Calculated properties

Ba2B7O8N3 (C2, #5) / PBEsol, quasi-harmonic to first order / average linear thermal expansion coefficient at 300 K (PBEsol) 9.2 ppm/°C / DFT-PBEsol average linear TEC in the range 300–1000 K 10.3 ppm/°C / average Grüneisen parameter at 300 K (PBEsol) 0.65
CsLuZn3Te5 (R3m, #160) / PBEsol, quasi-harmonic to first order / average linear thermal expansion coefficient at 300 K (PBEsol) 11.3 ppm/°C / DFT-PBEsol average linear TEC in the range 300–1000 K 11.6 ppm/°C / average Grüneisen parameter at 300 K (PBEsol) 1.03 / thermal pressure coefficient αK_T at 300 K (PBEsol) 1.33 MPa/K
Zr6RuSn2 (P-62m) / PBEsol, quasi-harmonic to first order / average linear thermal expansion coefficient at 300 K (PBEsol) 8.9 ppm/°C / DFT-PBEsol average linear TEC in the range 300–1000 K 9.4 ppm/°C / average Grüneisen parameter at 300 K (PBEsol) 1.63 / thermal pressure coefficient αK_T at 300 K (PBEsol) 3.14 MPa/K
LaCu3Mn4O12 (Im-3, #204) / PBEsol, quasi-harmonic to first order / average linear thermal expansion coefficient at 300 K (PBEsol) 9.6 ppm/°C / DFT-PBEsol average linear TEC in the range 300–1000 K 11.6 ppm/°C / average Grüneisen parameter at 300 K (PBEsol) 1.63 / thermal pressure coefficient αK_T at 300 K (PBEsol) 5.56 MPa/K
Cs2Nb3Tc3S6 (Pm, #6) / PBEsol, quasi-harmonic to first order / average linear thermal expansion coefficient at 300 K (PBEsol) 22.3 ppm/°C / average Grüneisen parameter at 300 K (PBEsol) 0.97
KGaTeO5 (P-1, #2) / PBEsol, quasi-harmonic to first order / average linear thermal expansion coefficient at 300 K (PBEsol) 14.2 ppm/°C / DFT-PBEsol average linear TEC in the range 300–1000 K 15.6 ppm/°C / average Grüneisen parameter at 300 K (PBEsol) 1.00
brannerite CdV2O6 / PBEsol, quasi-harmonic to first order / average linear thermal expansion coefficient at 300 K (PBEsol) 14.6 ppm/°C / DFT-PBEsol average linear TEC in the range 300–1000 K 15.6 ppm/°C / average Grüneisen parameter at 300 K (PBEsol) 1.28 / thermal pressure coefficient αK_T at 300 K (PBEsol) 3.36 MPa/K
SrSO4 (P6_222, #180) / PBEsol, quasi-harmonic to first order / average linear thermal expansion coefficient at 300 K (PBEsol) 8.3 ppm/°C / DFT-PBEsol average linear TEC in the range 300–1000 K 9.5 ppm/°C / average Grüneisen parameter at 300 K (PBEsol) 0.77
rhombohedral CsPbF3 / PBEsol, quasi-harmonic to first order / average linear thermal expansion coefficient at 300 K (PBEsol) 31.1 ppm/°C / average Grüneisen parameter at 300 K (PBEsol) 1.68 / thermal pressure coefficient αK_T at 300 K (PBEsol) 3.03 MPa/K
CaBeF4 (I4_1/a, #88) / PBEsol, quasi-harmonic to first order / average linear thermal expansion coefficient at 300 K (PBEsol) 16.2 ppm/°C / DFT-PBEsol average linear TEC in the range 300–1000 K 18.3 ppm/°C / average Grüneisen parameter at 300 K (PBEsol) 1.39
KTbO2 (R-3m) / PBEsol, quasi-harmonic to first order / average linear thermal expansion coefficient at 300 K (PBEsol) 13.6 ppm/°C / average Grüneisen parameter at 300 K (PBEsol) 1.51 / thermal pressure coefficient αK_T at 300 K (PBEsol) 3.39 MPa/K / PBEsol linear CTE along a at 300 K 10.2 ppm/°C / axial thermal expansivity in the b direction at 300 K from DFT-PBEsol 10.2 ppm/°C / PBEsol linear thermal expansion coefficient along the c axis at 300 K 20.5 ppm/°C
Yb2NiCu (Amm2, #38) / PBEsol, quasi-harmonic to first order / average linear thermal expansion coefficient at 300 K (PBEsol) 12.4 ppm/°C / DFT-PBEsol average linear TEC in the range 300–1000 K 13.1 ppm/°C / average Grüneisen parameter at 300 K (PBEsol) 1.03
CsCuS (Cmcm) / PBEsol, quasi-harmonic to first order / average linear thermal expansion coefficient at 300 K (PBEsol) 28.6 ppm/°C / average Grüneisen parameter at 300 K (PBEsol) 1.21 / thermal pressure coefficient αK_T at 300 K (PBEsol) 1.45 MPa/K
rosiaite-type SrSb2O6 / PBEsol, quasi-harmonic to first order / average linear thermal expansion coefficient at 300 K (PBEsol) 5.9 ppm/°C / DFT-PBEsol average linear TEC in the range 300–1000 K 7.2 ppm/°C / average Grüneisen parameter at 300 K (PBEsol) 0.70
Tl3TaSe4 (I-43m) / PBEsol, quasi-harmonic to first order / average linear thermal expansion coefficient at 300 K (PBEsol) 26.4 ppm/°C / average Grüneisen parameter at 300 K (PBEsol) 1.42 / thermal pressure coefficient αK_T at 300 K (PBEsol) 1.91 MPa/K
Ti5Mo5Ge2B4 (Cm, #8) / PBEsol, quasi-harmonic to first order / average linear thermal expansion coefficient at 300 K (PBEsol) 5.9 ppm/°C / DFT-PBEsol average linear TEC in the range 300–1000 K 6.8 ppm/°C / average Grüneisen parameter at 300 K (PBEsol) 1.43
MgCrO4 (Cmcm, #63) / PBEsol, quasi-harmonic to first order / average linear thermal expansion coefficient at 300 K (PBEsol) 11.1 ppm/°C / DFT-PBEsol average linear TEC in the range 300–1000 K 12.9 ppm/°C / average Grüneisen parameter at 300 K (PBEsol) 0.82
ScRe3OsSi2 (Amm2, #38) / PBEsol, quasi-harmonic to first order / average linear thermal expansion coefficient at 300 K (PBEsol) 5.6 ppm/°C / DFT-PBEsol average linear TEC in the range 300–1000 K 6.0 ppm/°C / average Grüneisen parameter at 300 K (PBEsol) 1.76 / thermal pressure coefficient αK_T at 300 K (PBEsol) 4.35 MPa/K
La2Pt3Ge5 (Ibam, #72) / PBEsol, quasi-harmonic to first order / average linear thermal expansion coefficient at 300 K (PBEsol) 12.2 ppm/°C / DFT-PBEsol average linear TEC in the range 300–1000 K 12.7 ppm/°C / average Grüneisen parameter at 300 K (PBEsol) 2.15 / thermal pressure coefficient αK_T at 300 K (PBEsol) 4.47 MPa/K
zircon-type ScPO4 / PBEsol, quasi-harmonic to first order / average linear thermal expansion coefficient at 300 K (PBEsol) 5.4 ppm/°C / DFT-PBEsol average linear TEC in the range 300–1000 K 6.8 ppm/°C / average Grüneisen parameter at 300 K (PBEsol) 0.96; vs experiment: linear thermal expansion coefficient = 5.5 10⁻⁶/K (zircon, 293 to 1473 K, average over axes, high-temperature XRD)
Na2U3F12 (P3, #143) / PBEsol, quasi-harmonic to first order / average linear thermal expansion coefficient at 300 K (PBEsol) 18.8 ppm/°C / average Grüneisen parameter at 300 K (PBEsol) 1.06 / thermal pressure coefficient αK_T at 300 K (PBEsol) 2.94 MPa/K
KBe2(BO3)F2 (R32) / PBEsol, quasi-harmonic to first order / average linear thermal expansion coefficient at 300 K (PBEsol) 22.7 ppm/°C / average Grüneisen parameter at 300 K (PBEsol) 0.84 / PBEsol linear CTE along a at 300 K 0.2 ppm/°C / axial thermal expansivity in the b direction at 300 K from DFT-PBEsol 0.2 ppm/°C / PBEsol linear thermal expansion coefficient along the c axis at 300 K 67.7 ppm/°C
EuRhH3 (Pm-3m, #221) / PBEsol, quasi-harmonic to first order / average linear thermal expansion coefficient at 300 K (PBEsol) 8.8 ppm/°C / DFT-PBEsol average linear TEC in the range 300–1000 K 12.7 ppm/°C / average Grüneisen parameter at 300 K (PBEsol) 1.22
CsTlO2 (R-3m) / PBEsol, quasi-harmonic to first order / average linear thermal expansion coefficient at 300 K (PBEsol) 18.3 ppm/°C / average Grüneisen parameter at 300 K (PBEsol) 2.00 / thermal pressure coefficient αK_T at 300 K (PBEsol) 4.20 MPa/K